## WTaTiSi₆ (No. 3)
SevenNet-l3i5 (machine-learned potential) results
bulk modulus: 177 GPa

## HgCd₄S₅ (No. 156)
PET-OMAD-S (machine-learned potential) results
bulk modulus: 60 GPa

## Pb3Si (P-4m2)
LDA results
bulk modulus: 42 GPa

## Al₃Nb₂Sc₂ (No. 191)
PET-MAD-S 1.6 (machine-learned potential) results
bulk modulus: 104 GPa

## NbTiC₂ (No. 123)
PET-MAD-S 1.6 (machine-learned potential) results
bulk modulus: 246 GPa

## L12 InPt₃ (No. 221)
PBE results
bulk modulus: 197 GPa

## PtSn₂ZrTe₈ (No. 12)
PET-OMAD-S (machine-learned potential) results
bulk modulus: 28 GPa

## hexagonal close-packed palladium
MEAM (force field) results
bulk modulus: 195 GPa
expt.: Pd (fcc, Fm-3m): bulk modulus = 180.8 GPa

## Sb₂Si₂O₇ (No. 227)
SevenNet-0 (machine-learned potential) results
bulk modulus: 233 GPa

## Cd2HgS2Te (P3m1)
PBEsol results
bulk modulus: 53 GPa

## GaBiO₃ (No. 194)
SevenNet-l3i5 (machine-learned potential) results
bulk modulus: 149 GPa

## In₂Co₆Mn₃Sb (No. 164)
PET-OMat-S (machine-learned potential) results
bulk modulus: 155 GPa

## Al2AsSb (P3m1)
PBEsol results
bulk modulus: 61 GPa

## Pd₄GeSi (No. 12)
PET-OMat-S (machine-learned potential) results
remark: doubtful
bulk modulus: 141 GPa

## rock-salt gallium monoarsenide (No. 225), on the lattice of AlAs
PBEsol results
bulk modulus: 101 GPa
expt.: unstrained GaAs (F-43m): bulk modulus = 75.5 GPa (300 K, adiabatic)

## Ta₂NaKO₆ (No. 123)
SevenNet-0 (machine-learned potential) results
bulk modulus: 189 GPa

## TiGaAl2Sb4 (P-4m2)
PET-OMat-S (machine-learned potential) results
bulk modulus: 47 GPa

## NaHgHBr2 (Pmmm), at 5 GPa
PBE results
bulk modulus: 51 GPa

## cubic indium monophosphide (No. 216)
PBEsol+D3 results
bulk modulus: 67 GPa
expt.: bulk modulus = 71 GPa (cubic)

## Ge₃STe₂ (No. 139)
PET-OMAD-S (machine-learned potential) results
bulk modulus: 54 GPa

## NiPtSi (No. 156)
MACE-MPA-0 (machine-learned potential) results
bulk modulus: 166 GPa

## rutile tin(IV) oxide (No. 136)
r²SCAN results
bulk modulus: 207 GPa
expt.: bulk modulus = 200 GPa (cassiterite, isothermal)

## Zn₃HgTe₄ (No. 156)
SevenNet-l3i5+D3(BJ) (machine-learned potential) results
bulk modulus: 46 GPa

## HfNbCN (P-6m2)
PBEsol results
bulk modulus: 235 GPa